DFT results

hexagonal NbTa2N3 [P-62c]; PBEsol; density of states N(E) averaged over approximately EF ± 0.4 eV: 0.116 states/eV per atom; Voigt–Reuss–Hill shear modulus: 190.5 GPa; E_Hill: 476.8 GPa; C11: 545.5 GPa; C12: 221.5 GPa; C13: 164.4 GPa
trigonal LaSc [P-3m1]; HSE06; density of states N(E) averaged over approximately EF ± 0.2 eV: 1.100 states/eV per atom; Fermi-surface average of vF: 2.897 10⁵ m/s
BaAu2O2 [I41/amd]; mTASK; CBM effective mass: 0.20 m_0
monoclinic AgCuFr2S3O [Cm]; PBEsol; formation energy per atom: -0.56 eV atom⁻¹
triclinic CsB3S5 [P1]; MACE-MPA-0 (machine-learned potential); lowest optical phonon frequency at Γ (imaginary shown as negative): 46.21 cm^-1
tetragonal AlGa2Zr [I-4m2]; HSE06; θD from the mean sound velocity: 475.8 K
tetragonal CdAgNaGeSe4 [I-4], under uniaxial strain of -0.5% in the [100] direction; PET-MAD-S 1.6 (machine-learned potential); mean atomic volume: 27.3 A^3/atom
orthorhombic FeV2 [Fmmm]; MS1; magnetic moment: 0.22 Bohr magnetons per atom
PdNiGe [P4/nmm]; rev-vdW-DF2; density of states N(E) averaged over approximately EF ± 0.2 eV: 0.182 states/eV per atom
Sc2InAlN4 [P3m1]; rSCAN (remark: doubtful: it includes the strain energy of another functional's geometry); formation energy per atom: -1.31 eV atom⁻¹
monoclinic CaBa2SiO [C2/m]; PBEsol; bulk elastic modulus: 44 GPa
orthorhombic AlAgNi2 [Fmmm]; EAM (force field) (remark: doubtful: it relaxed to a cell whose proportions differ from the given one's by over 8%); maximum zone-centre vibrational frequency of the computational cell: 300.9 cm^-1
TaNbRh2In [Cmcm]; r²SCAN; crystallographic density Dx: 11.67 g/cm³; average nearest-neighbor distance ⟨dNN⟩: 2.709 angstrom; cell length a: 4.489 angstrom; b lattice parameter: 16.79 angstrom; c lattice constant: 4.489 angstrom; average distance from Ta to its 14 nearest neighbors: 2.959 angstrom
Pb4Se3Te [Imm2]; MACE-MPA-0 (machine-learned potential) (remark: doubtful: it relaxed to a cell whose proportions differ from the given one's by over 8%; without LO-TO splitting); highest optical phonon frequency at Γ: 134 cm^-1
hexagonal NbSiC2 [P63mc]; SCAN; density of states N(E) averaged over approximately EF ± 0.2 eV: 0.413 states/eV per atom
monoclinic HgTeSeS [C2/m]; LDA (remark: doubtful: it relaxed to a cell whose proportions differ from the given one's by over 8%); mean atomic volume: 24.5 A^3/atom